DFT results

crystal	symmetry	method	remark	E_f [eV atom⁻¹]
CrNi3	P-6m2	r²SCAN	doubtful: it includes the strain energy of another functional's geometry	0.16